At the r2SCAN+rVV10//rev-vdW-DF2 level, the sublimation Ce2(OtBu)8(s) → Ce2(OtBu)8(g) (crystal of discrete molecules packed in P21/c, 2 f.u. in the primitive cell) (remark: the same calculation in rev-vdW-DF2 missed its lab check on differences between like compounds) shows a static sublimation energy (no vibrations) of 169.4 kJ/mol and a sublimation enthalpy at 298 K of 166.8 kJ/mol.

At the RPBE//rev-vdW-DF2 level, the reaction Rh(MeCp)(chd)* + O* → Rh(cyclo[C(CH2)CHCHCHCH])(chd)* + OH* on Rh(100) (chd: 1,3-cyclohexadiene) (remark: this method puts whole depositions too far uphill; an adsorbed state has a lower form, perhaps behind a barrier; an adsorbate's ring lies on the surface, and has nearly left its metal) shows a reaction energy (each species adsorbed separately) of -2.04 eV.

According to HSE06 on r2SCAN geometries, an O atom (bonded to 2 In, 1 Ga and 1 Zn; 2.98 Å from the defect) at interstitial H (charge -1; as a hydroxyl; nearest metals In at 2.6 Å, In at 2.6 Å, Ga at 2.7 Å, Ga at 2.8 Å and Ga at 3.0 Å) in a-In–Ga–Zn–O with cation ratio In:Ga:Zn = 1:2:1 (remark: such values missed their lab check; a learned potential made the glass; metals trap two of the electrons, and in HSE06 such forms are almost never as stable as charge +1; includes a lasting rearrangement of the glass) has a quadrupole coupling C_Q of ¹⁷O of -2.47 MHz.

According to DFT-HSE06, an Al atom (bonded to 4 O at 1.73 to 1.82 Å; 4.1 Å from the defect's centre; 4.6 Å into the amorphous Al2O3 from the interface at the Ga face (0001) of GaN) at interstitial H (charge -1; 3.3 Å into the amorphous Al2O3 from the interface at the Ga face (0001) of GaN) in a stack of Al2O3 on GaN(0001) (remark: one small model of the interface; the glass has partly ordered; includes a wider rearrangement of the stack) has an intrinsic-atomic-orbital (IAO) charge of Al (ground state) of 1.36 e.

According to ωB97M-V//ωB97X-D3(BJ), the product-side complex in the gas-phase protolytic ligand exchange RuO(OH)2F2 + H2O → RuO(OH)3F + HF (multiplicity: singlet) (remark: not checked against measurements) has an enthalpy at 298 K relative to the separated reactants of -49.4 kJ/mol.

At the r2SCAN+rVV10 on rev-vdW-DF2 geometries level, an ordered monolayer of the carboxylic acid C11H5F17O2 (R-COOH → RCOO* + ½ H2, R = 1H,1H,2H,2H-perfluorodecyl) on unmodified NiAl (110) surface (3.46 × 10¹⁴ molecules/cm², 2 per cell) (remark: not checked against measurements) shows a reaction energy per molecule (from the uncoated surface and the gas, negative if favourable) of -2.33 eV and a work function of the uncoated surface of 4.87 eV.

At the DFT-HSE06 level, Be on Ga's site next to Sn on Ga's site in beta-Ga2O3 (C2/m) (charge +1, spin 1/2, on the Ga site with 4 O at a mean 1.84 Å and the Ga site with 6 O at a mean 2.00 Å, about Cs symmetry, nucleus: Be with 3 O at 1.59 to 1.67 Å, part of the defect, 1.95 Å from the atom with the most spin) shows an isotropic ⁹Be hyperfine coupling a of 2.33 MHz, an axial ⁹Be hyperfine coupling b (A∥ = a + 2b) of -1.07 MHz, a quadrupole coupling eQVzz/h of ⁹Be of 1.24 MHz, a field-gradient asymmetry η of 0.44, a net spin on the atom (in its Voronoi cell) of -0.006 electrons and a net s spin on the atom (in its PAW sphere) of -0.002 electrons.

At the harmonic transition-state theory on rev-vdW-DF2 level, the reaction Co(acac)3* → Co(acac)2* + acac* on Co/Si-terminated CoSi(100) precovered with 14.1 Si per nm² (1.56 nm² cell, acac: acetylacetonate) (remark: this method missed its lab check on clean surfaces' barriers; the surface itself rearranges; may be too fast, as any rise to the separated fragments isn't counted) shows a log10 of the forward rate constant in s⁻¹ (200 °C) of 13.0, a log10 of the forward rate constant in s⁻¹ (300 °C) of 13.1 and a log10 of the forward rate constant in s⁻¹ (400 °C) of 13.1.

At the rev-vdW-DF2 level, a cluster of 4 iron atoms on a bare (10-10)-oriented wurtzite ZnO substrate (lowest-energy structure found, unreacted with the surface) (remark: the same calculation in r2SCAN+rVV10 missed its lab check; the flat form isn't level) shows a binding energy per atom against isolated adatoms (positive if bound) of 0.92 eV, an energy per atom relative to the bulk metal of 1.69 eV and a binding energy per atom against free atoms (positive if bound) of 3.34 eV.

According to r2SCAN+rVV10 on rev-vdW-DF2 geometries, an ordered monolayer of the alcohol C10H5F17O (R-OH → RO* + ½ H2, R = 1H,1H,2H,2H-perfluorodecyl) on bare RuAl(110) (3.19 molecules per nm², 2 per cell) (remark: not checked against measurements; r2SCAN+rVV10's magnetism here may be an artefact) has a reaction energy per molecule (from the uncoated surface and the gas, negative if favourable) of -1.88 eV and a work function of the uncoated surface of 4.82 eV.

According to PBEsol ΔSCF on r2SCAN+rVV10 geometries, a C atom (in C4H12NSi; bonded to 3 H and C; one of 2 alike) of the adsorbed product of the step Ge-H* + SiH2(NEt2)2 → Ge-SiH2(NEt2)* + HNEt2 on H–Ge(100)(2×1) with one Ge–H bond per dimer atom (θ = 0.78 nm⁻²) (remark: not checked against measurements; the product may have lower forms) has a core-level C 1s binding-energy shift (relative to C bonded to 3 H and C in gaseous SiH2(NEt2)2) of -0.74 eV.

At the LAK ΔSCF on r2SCAN geometries level, an O atom (of a hydroxyl; neighbours Zn at 1.96 Å (which has 4 O), Zn at 1.99 Å (4 O), In at 2.18 Å (4 O); H at 1.008 Å; 1.01 Å from the defect) at interstitial H (charge +1; as a hydroxyl; nearest metals Zn at 2.4 Å, Zn at 2.4 Å, In at 2.6 Å, Ga at 2.7 Å and In at 2.9 Å) in a-In–Ga–Zn–O with cation ratio In:Ga:Zn = 5:1:6 (remark: a learned potential made the glass; without the cell's charged background, about 0.2 eV higher per unit of positive charge) shows a core-level O 1s binding-energy shift (relative to its element's mean in the defect-free film) of 2.07 eV.